First-principles data

When Ga at the Si position in Y2AlSi2 in #12 (1 of 14 replaced) is calculated with r2SCAN+SOC (remark: doubtful: it includes the strain energy of another functional's geometry), the substitution energy is 0.36 eV.

We ran PBEsol on a neutral Al vacancy in AlB3P2Sb2 in #35 (32 atoms per supercell) and found that its near-Fermi-level density of states (DOS, window half-width ≈ 0.4 eV) is 0.166 states/eV per atom.

When a 2D sheet of BiSbTe3 in #160 (N = 3 layers) is calculated with PBEsol+D3(BJ), the E_vac − E_VBM is 4.82 eV.

When a neutral Ti-on-V antisite in VTiSi2 in Pmmm (32-atom cell, from the pure elements) is calculated with PBE, the formation energy is -0.41 eV.

We ran BLYP on the (110) surface of fcc elemental tin (film 8.5 angstroms in thickness) (remark: doubtful: it includes the strain energy of another functional's geometry) and found that its surface energy σ is 0.09 J m⁻². When Sn (I41/amd) is measured, the mean surface energy is 0.685 J/m² (at the melting point).

When CoPt2CuAl8 in #65 is calculated with PET-OMat-S (machine-learned potential), the highest Γ-point phonon frequency of the simulation cell is 379.5 1/cm.

We ran MACE-MPA-0+D3(BJ) (machine-learned potential) on the (11-20) surface of ScGaN2 in P3m1 (6.8 Å film) and found that its surface energy σ is 1.63 J m⁻².

We ran PBE on the (010) surface of Al2GeSiO7 in #8 (film 7.8 angstroms in thickness) and found that its E_vac − E_VBM is 7.38 eV.

When NaLiCu2O4 in #2 is calculated with PBE, the GH is 34.20 GPa, the polycrystalline Young's modulus (Hill) is 87.98 GPa, the highest Γ-point phonon frequency of the simulation cell is 629.3 1/cm, the formation energy referenced to the C2/m phases of NaCuO2 and LiCuO2 is 22.97 meV atom⁻¹, the Hill-averaged Poisson ratio is 0.286 and the isotropic aggregate VP is 5.247 km s⁻¹.

We ran PBEsol on KNaY4Cu2S8 in Amm2 and found that its average distance d_avg from Na to the 6 nearest atoms is 3.027 angstrom.

When a neutral S-on-Se antisite (site 1 of 3) in Mo2SSe3 in #156 (24-atom supercell, referenced to the pure elements) is calculated with MACE-MPA-0+D3(BJ) (machine-learned potential), the formation energy is -0.44 eV.

When a neutral Ga vacancy (next to 4 P) in Ga6P3As2Sb in #156 (36 atoms per supercell) is calculated with PBE, the mean radial displacement of the defect's first coordination shell (positive outward) is -0.087 angstrom and the largest displacement of a host atom is 0.222 angstrom.

We ran PBEsol on Pb3CdS4 in R-3m and found that its atomic volume is 24.0 Å³/atom.

We ran PBEsol on ZnCdTi2O6 in R3 and found that its static relative permittivity is 24.0.

We ran PBE on Si at the Ga position in gallium(III) antimonide in #160 (-1.5% (111) epitaxial strain, dopant fraction 1/16) (remark: doubtful) and found that its substitution energy is 1.23 eV.

When InGaBP3 in #156 is calculated with r2SCAN, the hole conductivity effective mass (directional harmonic mean) is 0.240 m0.